[Pb(HSO4)(H2O)6]+ in water (pentagonal bipyramidal, singlet, ligand bound by 1 sulfuryl O, protonated at sulfuryl O; ligand, in any protonation state: sulfate) was studied in B3LYP-D4/C-PCM with 12 explicit outer waters, where its mean bond length from Pb to the ligand's sulfuryl O equals 2.879 Å, its mean bond length from Pb to water equals 2.684 Å, its number of hydrogen bonds donated to the outer waters equals 10 and its number of hydrogen bonds accepted from the outer waters equals 7.
Within r2SCAN+rVV10, the point defect Mg_i in alpha-Bi2Se3 is found to have a distance from the Mg atom to its nearest neighbour, Se (charge +2) of 2.72 Å.
Within HSE06, a single F-for-O substitution in an amorphous InGaZnO4 model obtained by cooling at 3 K ps⁻¹ (O site with d(O–Ga) = 1.87 Å, d(O–Zn) = 2.06 Å, d(O–In) = 2.12 Å in the defect-free cell) (remark: a learned potential made the glass; not checked against measurements; one site in one model; includes a lasting rearrangement of the glass) is found to have a Fermi level, counted upwards from the conduction band minimum, at which the ion takes two electrons and parts into a neutral O vacancy and a distant ion (charge +1) of 0.51 eV.
the reaction MoO(PhEt)* → MoO* + PhEt* on Mo(110) (PhEt: ethylbenzene) was studied in harmonic transition-state theory on r2SCAN+rVV10//rev-vdW-DF2 (remark: the same calculation in rev-vdW-DF2 missed its lab check on barriers; an adsorbate's ring lies on the surface, and has nearly left its metal; the saddle has no imaginary mode on a rigid slab), where its log10 of the forward rate constant in s⁻¹ (200 °C) equals 5.1, its log10 of the forward rate constant in s⁻¹ (300 °C) equals 6.5 and its log10 of the forward rate constant in s⁻¹ (400 °C) equals 7.4.
A surface F atom (bonded to Si, and to Ta of the adsorbate; 0.1 Å above the adsorbate-free surface's top heavy atom) beside intact adsorbed TaCl5 on F-terminated Si(100)-(2×1) (one F per dimer atom) (adsorbed at an areal density of 0.85/nm²) was studied in PBEsol ΔSCF on r2SCAN+rVV10 geometries (remark: its lab check passed, but had no case like this), where its core-level F 1s binding energy (from the vacuum level of the adsorbate-free surface, calibrated to one measured line) equals 692.50 eV.
silicon-doped cubic BN (space group F-43m), 6.25% B-site substitution, 5.3×10²¹ cm⁻³ (periodically repeated neutral dopants, lattice constants fixed at the undoped r2SCAN values, no SOC) was studied in r2SCAN (remark: the same calculation in HSE06 missed its lab check), where its optical effective mass of the electrons equals 0.466 m_e and its unscreened plasma energy equals 3.96 eV.
Within r2SCAN-D4//ωB97X-D3(BJ), the gas-phase ligand exchange PtCl2(CO)2 + GeH4 → PtHCl(CO)2 + GeH3Cl (remark: not checked against measurements) is found to have a transition-state enthalpy at 298 K (relative to the separated reactants, singlet path, step 2 of 2) of 94.8 kJ/mol.
Vacancy-mediated migration of antimony in AlMo3 (Pm-3n) (starting from an Sb_Mo–V_Mo pair, whose minimum-energy arrangement puts Sb on the Al sublattice) was studied in optB86b-vdW on r2SCAN geometries (remark: not checked against measurements; the host rearranges differently round the pair and the lone vacancy), where its solute-vacancy binding energy (positive if they attract) equals 1.72 eV.
Within optB86b-vdW on r2SCAN geometries, dissolved Mg in Pd2Si (P-62m) (chemical-potential range limited by precipitation of the pure elements or by vacancies forming spontaneously, without other compounds as competing phases) (remark: the same calculation in r2SCAN missed its lab check; this route is in doubt) is found to have an equilibrium activation energy of diffusion by Pd vacancies, from its most stable site (Pd-rich) of 4.69 eV and an equilibrium activation energy of diffusion by Pd vacancies, from its most stable site (Si-rich) of 1.86 eV.
Within transition-state theory on r2SCAN+rVV10, the reaction NH2* + N2H4 → NHNH2* + NH3 (surface group's replacement) on GaN(10-10), with one NH2 on each top Ga and one H on each top N (0.99 nm² cell) (remark: not checked against measurements; a lower path may exist) is found to have a log10 of the rate of crossing the barrier in s⁻¹ (from the gas at 1 Torr, per free site, 100 °C) of -15.2, a log10 of the rate of crossing the barrier in s⁻¹ (from the gas at 1 Torr, per free site, 200 °C) of -11.8, a log10 of the rate of crossing the barrier in s⁻¹ (from the gas at 1 Torr, per free site, 300 °C) of -9.5, a log10 of the rate of crossing the barrier in s⁻¹ (from the gas at 1 Torr, per free site, 400 °C) of -7.9, a log10 of the rate constant of crossing the barrier in s⁻¹ (from the adsorbed state, 100 °C) of -10.8 and a log10 of the rate constant of crossing the barrier in s⁻¹ (from the adsorbed state, 200 °C) of -5.9.
Within HSE06, Hf on Y's site next to N on O's site in cubic Y2O3 (Ia-3) (charge +1, spin 1/2, on the Y site with 6 O at a mean 2.28 Å, about C1 symmetry, nucleus: O with 4 Y at 2.24 to 2.32 Å, 3.04 Å from the atom with the most spin) is found to have a principal ¹⁷O hyperfine value (smallest in size) of -0.03 MHz, a principal ¹⁷O hyperfine value (middle in size) of -0.11 MHz, a principal ¹⁷O hyperfine value (largest in size) of -6.53 MHz and a core-polarization part of the isotropic ¹⁷O hyperfine coupling of 1.57 MHz.
N on O's site next to interstitial H in θ-Al2O3 (C2/m) (charge -1, spin 1/2, on the O site with 3 Al at a mean 1.83 Å, about Cs symmetry, nucleus: O with 4 Al at 1.84 to 2.00 Å, 2.38 Å from the atom with the most spin, mean of 2 alike) was studied in HSE06 (remark: this charge is never the stable one), where its principal ¹⁷O hyperfine value (smallest in size) equals -52.1 MHz, its principal ¹⁷O hyperfine value (middle in size) equals -52.4 MHz, its principal ¹⁷O hyperfine value (largest in size) equals -64.2 MHz and its core-polarization part of the isotropic ¹⁷O hyperfine coupling equals 1.98 MHz.
Within PBEsol, the band of the Ti-O stretch of OH bonded to Ti (mixed with the bend of OH bonded to Ti; torsion of OH bonded to Ti; the higher in wavenumber of 2 such; 4 modes per cell) on hydroxylated anatase TiO2(001) with 4.7 terminal OH groups per nm² (1.3 nm² supercell) (remark: not checked against measurements; the real surface's full reconstruction is left out) is found to have an infrared intensity (per cell, field normal to the surface) of 130 km/mol.
Within r2SCAN, Mg on In's site next to P on In's site in zinc-blende InP (F-43m) (in its lowest form at each charge) is found to have a transition level above valence band (+1/0) of 0.91 eV, a pressure coefficient of the transition level's height above the valence band (+1/0) of 24 meV/GPa and a pressure coefficient of the transition level's depth below the conduction band (+1/0) of 62 meV/GPa.
An O atom (bonded to 1 In and 2 Ga; 3.28 Å from the defect) at interstitial H (charge -1; as H on metal; nearest metals In at 1.9 Å, In at 2.3 Å, Ga at 3.0 Å, Ga at 3.1 Å and In at 3.2 Å) in amorphous In-Ga-O with In:Ga = 2:1 was studied in r2SCAN (remark: not checked against measurements; a learned potential made the glass; usually not the lowest form at this charge; without the cell's charged background, about 0.2 eV higher per unit of positive charge; with the core hole its sign may differ), where its initial-state O 1s binding-energy shift (relative to its element's mean in the defect-free film) equals 0.29 eV and its initial-state O 1s binding-energy shift (relative to the same atom without the defect) equals 0.00 eV.
Within r2SCAN ΔSCF on r2SCAN+rVV10 geometries, a Xe atom (no bond to the surface) of reacted XeF2 (split into Xe (with no bond to the surface) and 2 × F (on Hf)) on a-HfO2 (6.7 F/nm²) (adsorbed at an areal density of 0.84/nm²) (remark: its lab check passed, but had no case like this; one small patch, and a learned potential made the glass; the surface is metastable, as it has a lower form; other products may be lower) is found to have a core-level Xe 3d5/2 binding energy (from the vacuum level of the adsorbate-free surface, calibrated to one measured line) of 675.16 eV.